Q: What does r2SCAN meta-GGA give for intermetallic ScHfZr4 (Immm)?
A: The ρλ along the worst axis is 38.9 ×10⁻¹⁶ Ω m².

Task: estimate the r2SCAN meta-GGA result for intermetallic Ti3Ru4Al (R-3m).
Answer: ρλ along the worst axis 15.5 ×10⁻¹⁶ Ω m²

Q: What does r2SCAN meta-GGA give for intermetallic Pd8AgBi2 (Immm)?
A: The ρλ along the worst axis is 18.2 ×10⁻¹⁶ Ω m².

Q: What does r2SCAN+rVV10 give for Y4CuAt5 (C2/m)?
A: The ρλ along the worst axis is 161 ×10⁻¹⁶ Ω m².

Q: What does r2SCAN meta-GGA give for intermetallic Pt6CuSn (P4/mmm)?
A: The ρλ along the worst axis is 8.65 ×10⁻¹⁶ Ω m².

Q: What does r2SCAN+rVV10 give for Ti2Se2S (R-3m)?
A: The ρλ along the worst axis is 72.3 ×10⁻¹⁶ Ω m².

Q: What does r2SCAN meta-GGA give for Ac2PtZn3 (Pmm2)?
A: The ρλ along the worst axis is 23.4 ×10⁻¹⁶ Ω m².

Q: What does r2SCAN meta-GGA give for Li4CuPu3S8 (lithium copper plutonium sulfide) (R-3m)?
A: The ρλ along the worst axis is 111 ×10⁻¹⁶ Ω m² and the current spin polarisation P is 100 %.

Q: What does r2SCAN meta-GGA give for Mg2RhIrO6 (R3)?
A: The ρλ along the worst axis is 47.2 ×10⁻¹⁶ Ω m² and the current spin polarisation P is -100 %.

Q: What does r2SCAN meta-GGA give for intermetallic NbNi2Pt6 (C2/m)?
A: The ρλ along the worst axis is 22.6 ×10⁻¹⁶ Ω m².

Task: estimate the r2SCAN meta-GGA result for intermetallic Sc2GaBi (Cmcm).
Answer: ρλ along the worst axis 66.4 ×10⁻¹⁶ Ω m²

Q: What does r2SCAN meta-GGA give for intermetallic Ni2RuPt (P4/mmm)?
A: The ρλ along the worst axis is 11.7 ×10⁻¹⁶ Ω m².

Task: estimate the r2SCAN meta-GGA result for Sc3Co2NiSn3 (P-62m).
Answer: ρλ along the worst axis 41.8 ×10⁻¹⁶ Ω m²

Q: What does r2SCAN meta-GGA give for Sc6C2PS3 (C2/m)?
A: The ρλ along the worst axis is 33.8 ×10⁻¹⁶ Ω m².

Task: estimate the r2SCAN meta-GGA result for Zr4Ni3Pd (Pmm2).
Answer: ρλ along the worst axis 21.5 ×10⁻¹⁶ Ω m²

Task: estimate the r2SCAN meta-GGA result for intermetallic Sc2IrAgGa4 (Amm2).
Answer: ρλ along the worst axis 25.1 ×10⁻¹⁶ Ω m²

Task: estimate the r2SCAN meta-GGA result for ordered Y3Mg0.5Zn0.5 (I4/mmm).
Answer: ρλ along the worst axis 145 ×10⁻¹⁶ Ω m²

Q: What does r2SCAN+rVV10 give for La3GaN (lanthanum gallium nitride) (Imma)?
A: The ρλ along the worst axis is 22.7 ×10⁻¹⁶ Ω m².

Task: estimate the r2SCAN meta-GGA result for ScAu8Zn4 (I4/mmm).
Answer: ρλ along the worst axis 15.5 ×10⁻¹⁶ Ω m²

Q: What does r2SCAN meta-GGA give for Ti2MnFe (P4/mmm)?
A: The ρλ along the worst axis is 9.11 ×10⁻¹⁶ Ω m² and the current spin polarisation P is 0.0 %.

Q: What does r2SCAN meta-GGA give for intermetallic CaIrZn2 (Cmcm)?
A: The ρλ along the worst axis is 20.5 ×10⁻¹⁶ Ω m².

Q: What does r2SCAN meta-GGA give for intermetallic Ca2AgAu7 (P-4m2)?
A: The ρλ along the worst axis is 24.3 ×10⁻¹⁶ Ω m².

Q: What does r2SCAN meta-GGA give for intermetallic SrPdAg (Cmcm)?
A: The ρλ along the worst axis is 24.5 ×10⁻¹⁶ Ω m².

Q: What does r2SCAN meta-GGA give for Mg2CuZn3 (P63/mmc)?
A: The ρλ along the worst axis is 13.8 ×10⁻¹⁶ Ω m².

Task: estimate the r2SCAN meta-GGA result for Mg3Pd2Pt2 (C2/m).
Answer: ρλ along the worst axis 12.4 ×10⁻¹⁶ Ω m²

Q: What does r2SCAN meta-GGA give for intermetallic MnFe3Co8Ga4 (R-3m)?
A: The ρλ along the worst axis is 20.2 ×10⁻¹⁶ Ω m² and the current spin polarisation P is 83 %.

Q: What does r2SCAN meta-GGA give for Sc2AlB6 (scandium aluminum boride) (P6/mmm)?
A: The ρλ along the worst axis is 21.4 ×10⁻¹⁶ Ω m².

Task: estimate the r2SCAN meta-GGA result for La3Ir2Ge7 (lanthanum iridium germanide) (Cmmm).
Answer: ρλ along the worst axis 40.7 ×10⁻¹⁶ Ω m²

Q: What does r2SCAN meta-GGA give for intermetallic SrCaGa2Sn2 (P6_3/mmc)?
A: The ρλ along the worst axis is 120 ×10⁻¹⁶ Ω m².

Q: What does r2SCAN meta-GGA give for FeB-type hafnium monosilicide (Pnma)?
A: The ρλ along the worst axis is 35.3 ×10⁻¹⁶ Ω m².

Q: What does r2SCAN meta-GGA give for intermetallic LiRh2Zn3 (Cmmm)?
A: The ρλ along the worst axis is 17.2 ×10⁻¹⁶ Ω m².

Task: estimate the r2SCAN meta-GGA result for intermetallic Zr3FeZn2 (P4/mmm).
Answer: ρλ along the worst axis 79.7 ×10⁻¹⁶ Ω m²